DFT results

4H-SiC, substitutional Sc impurity at the Si site next to an interstitial F atom (Sc_{Si}–F_{i}), 4H polytype, charge -2, on the Si site with 4 C at 1.88 to 1.89 Å, atom: F with 3 Si at 1.90 to 2.06 Å, 1 Sc at 2.21 Å and 6 C at 2.25 to 2.42 Å, part of the defect
functional: HSE06 ΔSCF on r2SCAN geometries
remark: such values missed their lab check, which had only other elements
F 1s core-level binding energy shift relative to substitutional F on the C site in charge state +1: -3.27 eV

gaseous bromine trifluoride (BrF3), F atom (bonded to Br; F-Br 1.83 Å; one of 2 alike), isolated molecule
functional: all-electron r2SCAN ΔSCF on r2SCAN+rVV10 geometries
F 1s binding energy shift relative to F bonded to H in gas-phase HF: -2.35 eV

hydroxylated hexagonal La2O3(0001), with 10.0 OH per nm², F atom (bonded to La of the surface; accepting 3 H bonds from O) of reacted HF (split into F (on La) and H (on O)), coverage 0.83 per nm²
functional: r2SCAN ΔSCF on r2SCAN+rVV10 geometries
remark: not checked against measurements; one of several forms of this termination; the surface is metastable, as it has a lower form; other products may be lower; a little less sure, as it converged slowly
F 1s binding energy shift relative to F bonded to H in gas-phase HF: -7.10 eV
final-state contribution to the F 1s core-level shift relative to F bonded to H in gas-phase HF: -3.60 eV

bare C54-TiSi2(001), F atom (bonded to C, and to Ti of the surface; one of 2 alike) of intact adsorbed CF2, coverage 0.64 per nm²
functional: r2SCAN ΔSCF on r2SCAN+rVV10 geometries
remark: not checked against measurements; the thin slab distorts; the surface is metastable, as it has a lower form; at best metastable, as a reacted form is lower
F 1s binding energy shift relative to F bonded to C in gas-phase CF2 (work function of the adsorbate-free surface added): -5.56 eV
F 1s BE shift, initial-state part (adsorbate-free surface WF added, reference: F bonded to C in gas-phase CF2): -1.42 eV
electronic relaxation part of the work-function-corrected fluorine 1s XPS shift vs. F attached to C in CF2 vapour (Φ of the adsorbate-free surface added): -4.14 eV

hafnon (HfSiO4), substitutional F impurity at the O site next to a substitutional Y impurity at the Hf site (FO–YHf), charge 0, atom: F with 1 Si at 1.66 Å, 1 Y at 2.32 Å and 1 Hf at 2.47 Å, part of the defect
functional: HSE06 ΔSCF on r2SCAN geometries
remark: such values missed their lab check, which had only other elements
F 1s core-level binding energy shift relative to substitutional F on the O site in charge state +1: -0.35 eV

amorphous InGaZnO4 surface at a coverage of 6.9 OH per nm², F atom (in F4Mo; bonded to Mo, and to Ga of the surface) of the adsorbed product of the step O-H* + O-MoF5* → (O)2MoF4* + HF (earlier: MoF6 binds at O-H and loses F as HF), coverage 0.86 per nm²
functional: r2SCAN ΔSCF on r2SCAN+rVV10 geometries
remark: not checked against measurements; one small patch, and a learned potential made the glass; the surface is metastable, as it has a lower form; the product may have lower forms
F 1s binding energy shift relative to F bonded to Mo in gas-phase MoF6: -2.80 eV
initial-state contribution to the fluorine 1s chemical shift from fluorine bonded to molybdenum in MoF6 vapour: -1.98 eV
final-state contribution to the F 1s core-level shift relative to F bonded to Mo in gas-phase MoF6: -0.82 eV

bare Si(100), with buckled dimers (p(2×2)), F atom (in FS; bonded to S) of reacted SF4 (split into FS (on Si) and 3 × F (on Si)), coverage 0.85 per nm²
functional: r2SCAN ΔSCF on r2SCAN+rVV10 geometries
remark: not checked against measurements; other products may be lower; less sure, as electrons probably drifted into a level that the hole pulls down
ΔBE F 1s vs. gaseous SF4 reference averaged over 4 F atoms bonded to S: -3.98 eV
ΔEFS(F 1s) relative to the mean over 4 F atoms bonded to S in gaseous SF4: -2.83 eV

HfO2(-111) (monoclinic, clean surface), F atom (in F5W; bonded to W; 2.8 Å above the adsorbate-free surface's top heavy atom) of the adsorbed product of the step WF6 → WF5* + F*, coverage 0.76 per nm²
functional: HSE06 ΔSCF on r2SCAN+rVV10 geometries
remark: not checked against measurements; the product may have lower forms
F 1s binding energy shift relative to F bonded to W in gas-phase WF6: -3.35 eV

bare (010) β-Ga2O3, F atom (bonded to 2 Ga of the surface) of reacted MoF6 (split into F4Mo (on Ga and O) and 2 × F (on Ga)), coverage 0.73 per nm²
functional: r2SCAN ΔSCF on r2SCAN+rVV10 geometries
remark: not checked against measurements; the surface is metastable, as it has a lower form; other products may be lower
F 1s binding energy shift relative to F bonded to Mo in gas-phase MoF6: -1.88 eV
initial-state contribution to the fluorine 1s chemical shift from fluorine bonded to molybdenum in MoF6 vapour: -1.17 eV
final-state contribution to the F 1s core-level shift relative to F bonded to Mo in gas-phase MoF6: -0.71 eV

cubic Y2O3, substitutional F impurity at the O site next to a substitutional Ge impurity at the Y site (FO–GeY), charge 0, on the Y site with 6 O at 2.28 Å, atom: F with 3 Y at 2.25 to 2.42 Å and 2 O at 2.75 to 2.78 Å, part of the defect
functional: HSE06 ΔSCF on r2SCAN geometries
remark: such values missed their lab check, which had only other elements
F 1s core-level binding energy shift relative to substitutional F on the O site in charge state +1: -1.08 eV

Co(0001) (clean surface), F atom (bonded to 3 Co of the surface) of adsorbed atomic F, coverage 1.19 per nm²
functional: RPBE ΔSCF on r2SCAN+rVV10 geometries
remark: not checked against measurements
F 1s binding energy shift relative to F bonded to H in gas-phase HF (work function of the adsorbate-free surface added): -5.76 eV

bare (0001) surface of α-Al2O3, F atom (bonded to S; F-S 1.54 Å) of intact adsorbed SF4, coverage 0.73 per nm²
functional: r2SCAN ΔSCF on r2SCAN+rVV10 geometries
remark: not checked against measurements; partly dissociated, with a bond stretched by over 18%; at best metastable, as a reacted form is lower; less sure, as electrons probably drifted into a level that the hole pulls down
F 1s BE relative to that of F bound to S in SF4 vapor (1.56 Å from the adjacent heavy atom): -1.22 eV
final-state (screening) part of the F 1s shift (relative to F bonded to S in gaseous SF4, 1.56 Å from its heavy neighbour): -1.68 eV

pristine GaN (10-10) facet, F atom (bonded to Ga of the surface; F-surface Ga 1.78 Å) of reacted SF6 (split into F3S (on N), F (on N) and 2 × F (on Ga)), coverage 1.01 per nm²
functional: PBEsol ΔSCF on r2SCAN+rVV10 geometries
remark: not checked against measurements; other products may be lower
F 1s binding energy shift relative to F bonded to S in gas-phase SF6: -6.07 eV

ZrO2(-111) (monoclinic, clean surface), F atom (in F3S; bonded to S) of reacted SF4 (split into F3S (on O and Zr) and F (on Zr)), coverage 0.75 per nm²
functional: HSE06 ΔSCF on r2SCAN+rVV10 geometries
remark: not checked against measurements; other products may be lower
ΔBE F 1s vs. gaseous SF4 reference averaged over 4 F atoms bonded to S: -1.17 eV

bare β-Si3N4(0001), F atom (bonded to C, and to Si of the surface) of intact adsorbed hexafluorobutadiene, coverage 0.67 per nm²
functional: PBEsol ΔSCF on r2SCAN+rVV10 geometries
remark: not checked against measurements; the surface is metastable, as it has a lower form; at best metastable, as a reacted form is lower; less sure, as electrons probably drifted into a level that the hole pulls down
F 1s BE relative to that of F bound to C in C4F6 vapor (1.35 Å from the adjacent heavy atom): 1.56 eV

Ru(0001) (clean surface), F atom (bonded to 3 Ru of the surface) of reacted SF4 (split into F3S (on Ru) and F (on Ru)), coverage 0.99 per nm²
functional: RPBE ΔSCF on r2SCAN+rVV10 geometries
remark: not checked against measurements; other products may be lower
ΔEB(F 1s) + Φ(adsorbate-free surface), relative to the average over 4 F bonded to S in gaseous SF4: -5.72 eV

Ta(110) (clean surface), F atom (in F3Si; bonded to Si) of reacted SiF4 (split into F3Si (on Ta) and F (on Ta)), coverage 0.81 per nm²
functional: r2SCAN ΔSCF on r2SCAN+rVV10 geometries
remark: not checked against measurements; other products may be lower
F 1s binding energy shift relative to F bonded to Si in gas-phase SiF4 (work function of the adsorbate-free surface added): -3.76 eV
F 1s BE shift, initial-state part (adsorbate-free surface WF added, reference: F bonded to Si in gas-phase SiF4): -0.80 eV
electronic relaxation part of the work-function-corrected fluorine 1s XPS shift vs. F attached to Si in SiF4 vapour (Φ of the adsorbate-free surface added): -2.96 eV

(111)-oriented TiN with one NH on every N site of the next growth layer, F atom (bonded to Ti of the surface; one of 2 alike) of reacted XeF2 (split into Xe (with no bond to the surface) and 2 × F (on Ti)), coverage 1.08 per nm²
functional: PBEsol ΔSCF on r2SCAN+rVV10 geometries
remark: not checked against measurements; an idealized termination; other products may be lower
F 1s binding energy shift relative to F bonded to Xe in gas-phase XeF2 (work function of the adsorbate-free surface added): -5.03 eV

CaF2 (Fm-3m), substitutional Y impurity at the Ca site next to the Ca vacancy (YCa–VCa), charge -1, atom: F with 3 Ca at 2.25 Å, 2.6 Å from the defect
functional: HSE06 ΔSCF on r2SCAN geometries
remark: such values missed their lab check, which had only other elements
F 1s core-level shift (CLS) referenced to the ideal bulk crystal: -1.24 eV

anatase TiO2(001) hydroxylated to 4.7 terminal OH groups/nm², F atom (bonded to Cl, and to Ti of the surface) of intact adsorbed ClF3, coverage 0.78 per nm²
functional: r2SCAN ΔSCF on r2SCAN+rVV10 geometries
remark: not checked against measurements; the real surface's full reconstruction is left out; partly dissociated, with a bond stretched by over 18%; less sure, as electrons probably drifted into a level that the hole pulls down
ΔBE F 1s vs. gaseous ClF3 reference averaged over 3 F atoms bonded to Cl: -1.59 eV
ΔEFS(F 1s) relative to the mean over 3 F atoms bonded to Cl in gaseous ClF3: -2.69 eV

pristine In0.5Ga0.5As (110) facet, F atom (in F3S, which has no bond to the surface; bonded to S; F-S 1.57 Å; one of 2 alike) of reacted SF6 (split into F3S (with no bond to the surface), F (on In), F (on As) and F (on Ga)), coverage 0.69 per nm²
functional: HSE06 ΔSCF on r2SCAN+rVV10 geometries
remark: not checked against measurements; the alloy is an ordered stand-in; other products may be lower; less sure, as electrons probably drifted into a level that the hole pulls down; a charge-transfer final state, so the main line may lie higher
F 1s binding energy shift relative to F bonded to S in gas-phase SF6: -1.81 eV

zinc-blende ZnS(110) with a monolayer of H2S (one per top-layer Zn) that is one-third dissociated to SH and H, F atom (in F5W; bonded to W; F-W 1.88 Å) of the adsorbed product of the step S-H* + WF6 → S-WF5* + HF, coverage 0.82 per nm²
functional: r2SCAN ΔSCF on r2SCAN+rVV10 geometries
remark: not checked against measurements; the surface is metastable, as it has a lower form; the product may have lower forms; less sure, as electrons probably drifted into a level that the hole pulls down
F 1s binding energy shift relative to F bonded to W in gas-phase WF6: -4.25 eV
final-state contribution to the F 1s core-level shift relative to F bonded to W in gas-phase WF6: -1.96 eV

Al(111) (clean surface), F atom (bonded to Al of the surface) of the adsorbed product of the step WF6 → WF5* + F*, coverage 0.91 per nm²
functional: RPBE ΔSCF on r2SCAN+rVV10 geometries
remark: not checked against measurements; the product may have lower forms
F 1s binding energy shift relative to F bonded to W in gas-phase WF6 (work function of the adsorbate-free surface added): -5.53 eV

fluorinated wurtzite-phase ZnO(10-10) carrying 11.9 F/nm², F atom (in F5Mo; bonded to Mo, and to Zn of the surface; F-Mo 1.98 Å, F-surface Zn 2.13 Å) of reacted MoF6 (split into F5MoO (with O from the slab, on Zn) and F (on Zn)), coverage 0.75 per nm²
functional: PBEsol ΔSCF on r2SCAN+rVV10 geometries
remark: not checked against measurements; the surface is metastable, as it has a lower form; other products may be lower
F 1s binding energy shift relative to F bonded to Mo in gas-phase MoF6: -1.40 eV